Calculated properties

Ga₄Ru₅Nb (space group P4/mmm) by r2SCAN → volume 14.0 Å3/atom